RhF$_{5}$ (rhodium fluoride) in C2/c; r2SCAN+rVV10; density-of-states mass of conduction electrons: 27 m_e; effective density of states at the conduction band edge at 300 K: 3.5e+21 per cm³; energy separation to the next conduction band of the same spin: 0.00 eV; effective mass (holes): 9.0 m_e; valence band DOS mass: 12 m_e; effective density of states in the valence band at 300 K: 1.1e+21 per cm³